According to HSE06 on r2SCAN+rVV10 geometries, 2H-MoSe2 (P63/mmc) with Cl on 2.08% of the Se sites (6.7×10²⁰ cm⁻³) (bulk layered crystal, periodic array of neutral dopants, at the undoped r2SCAN+rVV10 lattice, site symmetry 3m, no spin-orbit coupling) (remark: not checked against measurements) has a calculated bandgap of the undoped material of 1.388 eV.

At the r2SCAN level, InP:Y (F-43m, N_Y = 3.1×10²⁰ cm⁻³, 1.56% of In sites) (periodic array of neutral dopants, at the undoped r2SCAN+rVV10 lattice, no spin-orbit coupling) (remark: not checked against measurements) shows a calculated bandgap of the undoped material of 1.076 eV and a calculated E_LUMO − E_HOMO of the doped cell over the sampled k-points of 1.132 eV.

According to TASK on r2SCAN geometries, Ce-substituted In2O3 (Ia-3, 3.12% of In atoms replaced, dopant density 9.5×10²⁰ cm⁻³) (periodic array of neutral dopants, site beside 6 O, at the undoped r2SCAN lattice, site symmetry 2, no spin-orbit coupling) (remark: not checked against measurements) has a calculated bandgap of the undoped material of 2.672 eV.